Calculated properties

Task: estimate the PBE+D3(BJ) result for MoSSe (space group P3m1).
Answer: formation energy per atom -0.84 eV atom⁻¹

Task: estimate the DFT-LDA result for W2SSe3 (space group P3m1) (+1.5% biaxial strain in the (0001) plane).
Answer: calculated band gap 0.73 eV

Q: What does r²SCAN give for YB3O6 (space group Ibam) (biaxially strained by -2.4% in the (100) plane)?
A: The hole eff. mass (directional harmonic avg.) is 2.409 m_e, the total energy per atom referenced to zero strain is 15.95 meV/atom and the avg. in-plane stress (+ = tension) is -11.37 GPa.

Task: estimate the rev-vdW-DF2 result for Ge4S2SeTe (space group Pm).
Answer: lattice constant a 4.287 Å, unit cell dimension b 3.911 Å, c 11.39 Å, ρ 4.951 g/cm3, ⟨d_NN⟩ 2.534 Å and angle β between the conventional lattice vectors a and c 99.80 deg